* InCl3 adsorbed on bare monoclinic HfO2(-111), coverage 0.76 per nm², intact: r²SCAN+rVV10 shortest Cl-Hf bond length between adsorbate and surface 2.70 Å, shortest In-O bond length between adsorbate and surface 2.04 Å, largest change in indium-chlorine bond length on adsorption 0.170 Å